Calculated properties

When substitutional Al on the As site in Sb₂AsS₂ [C2/m, #12] (1 in 6) is calculated with PET-OMat-S+D3(BJ) (machine-learned potential), the substitution energy is 0.5 eV. When substitutional Ge on the Al site in WZnAl₂ [I4/mmm, #139] (1 in 18) is calculated with PBEsol, the density of states within about 0.4 eV of the Fermi level is 0.171 states/eV per atom. We ran r²SCAN on the (110) surface of beta-PtO2 [Pnnm] (6.4 Å film) and found that its mean distance to the nearest neighbour is 2.003 Å, its distance between the film's outermost nuclei is 5.655 Å and its shortest distance between two atoms is 1.986 Å. We ran r²SCAN+SOC on substitutional Ga on the Ta site in θ-TaN (1 in 18) and found that its density of states within about 0.4 eV of the Fermi level is 0.219 states/eV per atom. We ran LDA on Ga substituting for Sn (site 3 of 3) in Sn4S4Se3Te [Cm] (1 in 8) and found that its substitution energy is 0.2 eV. When substitutional Ca on the Sn site in alpha-SnS (1 in 16) is calculated with evGW0@PBEsol, the calculated widest gap near the Fermi level is 1.271 eV and the calculated gap between filled and empty levels is 1.271 eV. Experiment gives undoped SnS (Pnma) a band gap of 1.09 eV. When the (0001) face of Ir₄Ni [R3̄m, #166] (10.7 Å film) is calculated with r²SCAN+rVV10, the calculated band gap is 0.0 eV. We ran PBEsol on the (110) face of HfTiCoIn [P4mm, #99] (6.3 Å film) and found that its magnetic moment is 0.0 μB per atom. When substitutional W on the Mg site in orthorhombic MgSiO₃ perovskite (1 in 8) is calculated with DD-RSH-CAM, the calculated widest gap near the Fermi level is 5.688 eV, the calculated gap between filled and empty levels is 5.688 eV, the net spin moment of the cell is 2 μB and the largest spin moment on one atom is 1.161 μB. In experiments on undoped MgSiO3 (enstatite, Pbca), the band gap is 8.8 eV (300 K, normal-incidence specular reflectance). When the (001) face of Ba₄InO [I4₁/a, #88] (4.5 Å film) is calculated with r²SCAN+rVV10, the work function is 2.2 eV. When the (101) face of Au₂SiTe₄ [I4̄2m, #121] (10.4 Å film) is calculated with PBEsol, the work function is 4.9 eV. We ran LDA on ordered Rb₀.₅K₀.₅Mg₃CdP₃ [Fmm2, #42] and found that its calculated band gap is 1.1 eV.